Q: What does RPBE//rev-vdW-DF2 give for SiH$_{3}$SiHSiH$_{3}$/TaSi$_{2}$(10$\bar{1}$2) (Si termination, CH$_{3}$ precoverage 7.9 nm⁻²) (supercell area of 1.53 nm²) (remark: the same calculation in rev-vdW-DF2 missed its lab check on clean surfaces; the surface itself rearranges; the layer rearranges into a higher form than its reference, and a lower one may exist; an adsorbed state may be short-lived; an adsorbate has partly split; the layer has a lower arrangement that the search missed)?
A: The adsorption energy relative to that on the clean surface (positive = destabilized) is 2.05 eV.

Task: estimate the rev-vdW-DF2 result for Ru(Me-amd)2(CO)2 adsorbed on Ru(0001) precovered with 4.4 C2H5 per nm² (1.59 nm² cell, Me-amd: N,N'-dimethylacetamidinate) (remark: this method missed its lab check on clean surfaces; the layer rearranges into a higher form than its reference, and a lower one may exist; the search may have missed a lower arrangement of the layer; it binds differently on the clean surface).
Answer: adsorption energy relative to that on the clean surface (positive = destabilized) 2.79 eV

Q: What does optB88-vdW//rev-vdW-DF2 give for Rh(hfac)(CO)2 adsorbed on Rh(211) precovered with 5.6 O per nm² (1.78 nm² cell, hfac: hexafluoroacetylacetonate) (remark: the same calculation in rev-vdW-DF2 missed its lab check on clean surfaces; it binds differently on the clean surface)?
A: The adsorption energy relative to that on the clean surface (positive = destabilized) is 1.74 eV.

Task: estimate the optB88-vdW//rev-vdW-DF2 result for Cu(hfac)(cod) adsorbed on Al-terminated θ-CuAl2(001) precovered with 15.9 Al per nm² (1.83 nm² cell, cod: 1,5-cyclooctadiene, hfac: hexafluoroacetylacetonate) (remark: the same calculation in rev-vdW-DF2 missed its lab check on clean surfaces; the surface itself rearranges; a bond is so stretched that an adsorbate may be little more than its pieces; an adsorbed state may be short-lived; it may split as it lands; the clean surface was searched harder than the layer).
Answer: adsorption energy relative to that on the clean surface (positive = destabilized) 0.17 eV

Q: What does optB88-vdW//rev-vdW-DF2 give for H$_{2}$O adsorbed on (110)-oriented Mo precovered with ethylbenzene at 1.7 × 10¹⁴ molecules/cm² (1.75 nm² cell, PhEt: ethylbenzene) (remark: the same calculation in rev-vdW-DF2 missed its lab check on clean surfaces; the search may have missed a lower arrangement of the layer; the clean surface's cell may differ in width)?
A: The adsorption energy relative to that on the clean surface (positive = destabilized) is 0.11 eV.

Task: estimate the rev-vdW-DF2 result for Si2H6 adsorbed on Ni/Si-terminated NiSi(111) precovered with 6.9 Cl per nm² (1.16 nm² cell) (remark: this method missed its lab check on clean surfaces; an adsorbed state may be short-lived; it binds differently on the clean surface).
Answer: adsorption energy relative to that on the clean surface (positive = destabilized) -0.02 eV

Task: estimate the RPBE//rev-vdW-DF2 result for AlH(CH3)2 adsorbed on Al-terminated RuAl(100) precovered with 1.9 chd per nm² (1.61 nm² cell, chd: 1,3-cyclohexadiene) (remark: the same calculation in rev-vdW-DF2 missed its lab check on clean surfaces; the clean surface's cell may differ in width).
Answer: adsorption energy relative to that on the clean surface (positive = destabilized) 0.26 eV

Q: What does optB88-vdW//rev-vdW-DF2 give for H2 adsorbed on Al/Sc-terminated Al3Sc(111) precovered with 16.4 Al per nm² (1.16 nm² cell) (remark: the same calculation in rev-vdW-DF2 missed its lab check on clean surfaces; it binds differently on the clean surface)?
A: The adsorption energy relative to that on the clean surface (positive = destabilized) is 0.20 eV.

Q: What does optB88-vdW//rev-vdW-DF2 give for TaCl$_{5}$/Al$_{3}$Ta(110) (Al termination, C$_{2}$H$_{5}$ precoverage 5.0 nm⁻²) (supercell area of 1.4 nm²) (remark: the same calculation in rev-vdW-DF2 missed its lab check on clean surfaces; it binds differently on the clean surface)?
A: The adsorption energy relative to that on the clean surface (positive = destabilized) is 1.74 eV.

Task: estimate the r2SCAN+rVV10//rev-vdW-DF2 result for SiH$_{3}$N(CH$_{3}$)$_{2}$ on N(CH$_{3}$)$_{2}$-covered C54 TiSi$_{2}$(111) (Si-terminated, initially 3.7 N(CH$_{3}$)$_{2}$/nm²) (supercell area of 1.36 nm²) (remark: the same calculation in rev-vdW-DF2 missed its lab check on clean surfaces; an adsorbed state may be short-lived; it may split as it lands; it binds differently on the clean surface).
Answer: adsorption energy relative to that on the clean surface (positive = destabilized) 0.68 eV

Task: estimate the optB88-vdW//rev-vdW-DF2 result for COOH on EtCp-precovered Ir(111) (1.9 EtCp/nm²) (supercell area of 1.61 nm²) (remark: the same calculation in rev-vdW-DF2 missed its lab check on clean surfaces; the clean surface's cell may differ in width).
Answer: adsorption energy relative to that on the clean surface (positive = destabilized) -0.02 eV

Task: estimate the rev-vdW-DF2 result for adsorbed MoO$_{2}$Br$_{2}$ on the Si-terminated tetragonal-phase MoSi$_{2}$(112) slab with a preadsorbed CH$_{3}$ coverage of 6.5 nm⁻² (supercell area of 1.24 nm²) (remark: this method missed its lab check on clean surfaces; the surface itself rearranges; the layer rearranges into a higher form than its reference, and a lower one may exist; it may split as it lands; an adsorbed state may be short-lived; the layer has a lower arrangement that the search missed; may include a further rebuilding of the surface).
Answer: adsorption energy relative to that on the clean surface (positive = destabilized) 1.54 eV

Q: What does r2SCAN+rVV10//rev-vdW-DF2 give for SiH3SiHSiH3 adsorbed on Ru/Si-terminated CsCl-type RuSi(110) precovered with 6.2 CO per nm² (supercell area of 0.97 nm²) (remark: the same calculation in rev-vdW-DF2 missed its lab check on clean surfaces; an adsorbed state may be short-lived; a bond is so stretched that an adsorbate may be little more than its pieces)?
A: The adsorption energy relative to that on the clean surface (positive = destabilized) is 2.31 eV.

Task: estimate the optB88-vdW//rev-vdW-DF2 result for H2 adsorbed on Al/Rh-terminated RhAl(110) precovered with 6.9 Cl per nm² (1.01 nm² cell) (remark: the same calculation in rev-vdW-DF2 missed its lab check on clean surfaces; it may split as it lands).
Answer: adsorption energy relative to that on the clean surface (positive = destabilized) 0.14 eV

Q: What does rev-vdW-DF2 give for SiH3SiHSiH3 adsorbed on Si-terminated IrSi(011) (axes b < a < c) precovered with 4.4 PF3 per nm² (supercell area of 1.57 nm²) (remark: this method missed its lab check on clean surfaces; an adsorbate has partly split; an adsorbed state may be short-lived)?
A: The adsorption energy relative to that on the clean surface (positive = destabilized) is 1.40 eV.

Task: estimate the rev-vdW-DF2 result for AlCl3 on the Al/Co-terminated (110) surface of CoAl at an initial PF3 coverage of 3.3 nm⁻² (0.91 nm² of surface per periodic cell) (remark: this method missed its lab check on clean surfaces; an adsorbed state may be short-lived; it may split as it lands).
Answer: adsorption energy relative to that on the clean surface (positive = destabilized) 0.04 eV

Q: What does RPBE//rev-vdW-DF2 give for Si$_{3}$H$_{8}$ adsorbed on Si-terminated RhSi(011) (MnP type, axes b < a < c) carrying 8.8 preadsorbed Cl per nm² (supercell area of 1.58 nm²) (remark: the same calculation in rev-vdW-DF2 missed its lab check on clean surfaces; an adsorbed state may be short-lived; it may split as it lands)?
A: The adsorption energy relative to that on the clean surface (positive = destabilized) is 0.79 eV.

Task: estimate the rev-vdW-DF2 result for SiH3SiH2SiH2 adsorbed on Co/Si-terminated CoSi(100) precovered with 2.6 acac per nm² (1.56 nm² cell, acac: acetylacetonate) (remark: this method missed its lab check on clean surfaces; an adsorbate has partly split; an adsorbed state may be short-lived; the clean surface was searched harder than the layer; the clean surface's cell may differ in width).
Answer: adsorption energy relative to that on the clean surface (positive = destabilized) 2.26 eV

Task: estimate the rev-vdW-DF2 result for SiH3 adsorbed on Si-terminated CoSi2(111) precovered with 0.7 iPr-dad per nm² (1.49 nm² cell, iPr-dad: 1,4-diisopropyl-1,4-diazabutadiene) (remark: this method missed its lab check on clean surfaces; the clean surface's cell may differ in width).
Answer: adsorption energy relative to that on the clean surface (positive = destabilized) -0.10 eV

Task: estimate the optB88-vdW//rev-vdW-DF2 result for SiH2I adsorbed on Si-terminated NbSi2(10-12) precovered with 3.9 N(CH3)2 per nm² (1.53 nm² cell) (remark: the same calculation in rev-vdW-DF2 missed its lab check on clean surfaces; the layer rearranges into a higher form than its reference, and a lower one may exist; a bond is so stretched that an adsorbate may be little more than its pieces).
Answer: adsorption energy relative to that on the clean surface (positive = destabilized) 0.62 eV

Task: estimate the RPBE//rev-vdW-DF2 result for SiH3Cl adsorbed on Si-terminated Mo3Si(110) precovered with 7.4 Br per nm² (1.35 nm² cell) (remark: the same calculation in rev-vdW-DF2 missed its lab check on clean surfaces; it binds differently on the clean surface).
Answer: adsorption energy relative to that on the clean surface (positive = destabilized) 1.02 eV

Task: estimate the r2SCAN+rVV10//rev-vdW-DF2 result for Al(CH$_{3}$)$_{2}$ adsorbate on Al/Ni-terminated NiAl(110) with a preadsorbed dmap density of 2.4 nm⁻² (1.64 nm² cell, dmap: 1-dimethylamino-2-propoxide) (remark: the same calculation in rev-vdW-DF2 missed its lab check on clean surfaces; the layer rearranges into a higher form than its reference, and a lower one may exist; the layer has a lower arrangement that the search missed; the clean surface's cell may differ in width).
Answer: adsorption energy relative to that on the clean surface (positive = destabilized) 0.11 eV

Task: estimate the rev-vdW-DF2 result for WOF$_{4}$ on the Si-terminated tetragonal WSi$_{2}$(112) surface at an initial H coverage of 7.2 atoms/nm² (supercell area of 1.24 nm²) (remark: this method missed its lab check on clean surfaces; it binds differently on the clean surface).
Answer: adsorption energy relative to that on the clean surface (positive = destabilized) 0.07 eV